Re(0001) with 3.8 Cl per nm² on its terrace, etch step *ReO3 + *Cl → ReO3Cl(g) (the Re is an adatom, and takes Cl from the terrace), 1.05 nm² cell / r²SCAN+rVV10 (remark: other bonds change too) / Re-Cl distance at the transition state (a bond that the reaction forms) 2.47 Å / Re-Cl distance at the transition state (a bond that the reaction breaks, shorter of two) 3.49 Å / Re-Cl distance at the transition state (a bond that the reaction breaks, longer of two) 3.76 Å / lower bound on the transition state's imaginary frequency 180 cm-1